Calculations on a Zn atom (with a share of the trapped electrons; neighbours O at 1.85, 1.88 and 1.95 Å; nearest metal In at 2.89 Å; 3.29 Å from the defect) at an O vacancy (charge 0; the missing O was bonded to 2 Ga and 1 Zn; nearest metals In at 2.1 Å, Zn at 2.1 Å, Ga at 2.2 Å, Ga at 2.9 Å and In at 3.2 Å) in amorphous InGaZnO4 with r²SCAN (remark: such values missed their lab check; a learned potential made the glass) yield a C_Q (e²qQ/h) of ⁶⁷Zn of 50.2 MHz and an EFG asymmetry parameter η of 0.50.